r2SCAN+rVV10 gives a surface Al atom (bonded to 6 O; 1.3 Å below the surface's top heavy atom; one of 7 alike) of clean (0001) face of Al$_{2}$O$_{3}$ in the alpha phase a shortest Al–O bond of 1.89 Å and a longest Al–O bond length of 1.93 Å.